formula; space group; system; method; remark; result
Ta4Cr2C3; P3m1, #156; Nb dopant on a Ta site (site 4 of 4), 1 in 16; r2SCAN meta-GGA; -; ΔE_sub 0.17 eV
Sc4AsSe4; I4/m, #87; (001)-oriented surface, 8.1 Å film; r2SCAN meta-GGA; -; "mean nearest-neighbour (NN) spacing 2.636 Å; film thickness (nucleus to nucleus) 6.172 Å; shortest interatomic distance d_min 2.608 Å"
Ta4Mo2C5; C2, #5; -; r2SCAN meta-GGA; -; atomic volume 11.8 Å3/atom
L12 FePd3; -; Na dopant on a Pd site, 1 in 24; HSE06 hybrid DFT; -; "near-Fermi-level density of states (DOS, window half-width ≈ 0.4 eV) 0.361 states/eV per atom; spin polarisation in the vicinity of the Fermi level -25.19 %; net magnetic moment of the simulation cell (spin only) 35.91 μ_B; maximum spin magnetic moment on a single atom 3.858 μ_B"
RbCrS2O8; P-3; P substituting for O (4-fold site), 1 in 24; DFT-LDA; doubtful; maximum spin magnetic moment on a single atom 2.950 μ_B
HfRh3Ge2; P63/mmc, #194; Ta dopant on a Hf site, 1 in 6; r2SCAN+SOC; -; ΔE_sub 1.62 eV
V7Rh; I4/mmm, #139; (100)-oriented surface, 8.4 Å film; GGA-PBEsol; -; E_vac − E_F 4.73 eV
PdNiGe; P4/nmm; Sb substituting for Pd, 1 in 8; PET-OMat-S (machine-learned potential); -; ΔE_sub 2.66 eV
WGe2; I4/mmm; Mg substituting for Ge, 1 in 18; r2SCAN meta-GGA; -; ΔE_sub 0.01 eV
Sc2ZnO4; Fd-3m, #227; -; GGA-PBEsol; -; bulk elastic modulus 162 GPa
InAl2P2As; I-4m2, #119; (100)-oriented surface, 6.0 Å film; HSE06 hybrid DFT; -; specific surface energy 0.88 J m-2
Zn4Se3Te; I-42m; -; GGA-PBEsol; -; "a 5.740 Å; c lattice constant 11.46 Å; mass density 5.506 g/cc; mean nearest-neighbour (NN) spacing 2.463 Å; average bond length from Se to its 4 closest atoms 2.451 Å"
delta-Cr; -; substitutional Ni (14-fold site), 1 in 32; GGA-PBEsol; -; near-Fermi-level density of states (DOS, window half-width ≈ 0.4 eV) 0.888 states/eV per atom
ordered MoS0.5Te1.5; P3m1, #156; -; GW (G0W0 from r2SCAN); -; "calculated max. energy gap near E_F 0.622 eV; calculated E_LUMO − E_HOMO 0.622 eV"
SrAu2SiTe3Se; P1, #1; -; DFT-LDA; -; CBM effective mass 0.47 mₑ
RbK2BiI6; R3, #146; -; HSE06 hybrid DFT; -; "a 8.784 Å; c lattice constant 22.95 Å"
Hf3Fe2Cu; P4/mmm; (110) surface, 6.6 Å film; r2SCAN meta-GGA; -; near-Fermi-level density of states (DOS, window half-width ≈ 0.2 eV) 0.823 states/eV per atom
Ge3Si7C2; P3m1; Sb substituting for Ge (next to 1 Ge and 3 Si), 1 in 12; GGA-PBEsol; -; near-Fermi-level density of states (DOS, window half-width ≈ 0.4 eV) 0.156 states/eV per atom
Ga2Al3As3Sb2; Imm2, #44; -; HSE06 hybrid DFT; -; calculated bandgap energy 1.40 eV
ZrNi8; I4/mmm, #139; -; N12; -; total magnetic moment per atom 0.15 μB/atom
Sc5GeSe3S2; Cm, #8; -; PET-OMAD-S (machine-learned potential); -; atomic volume 20.5 Å3/atom
Nb5Ru6Pd; Immm, #71; (001)-oriented surface, 12.7 Å film; r2SCAN meta-GGA; -; specific surface energy 2.61 J m-2
Ga7AlAs2Sb6; Cm, #8; neutral interstitial O, 32-atom cell, from the pure elements; MS-PBEl; doubtful: it includes the strain energy of another functional's geometry; energy of formation -1.78 eV
Fe3SnGe; R-3m; (10-11) surface, 4.2 Å film; r2SCAN meta-GGA; -; calculated bandgap energy 0.00 eV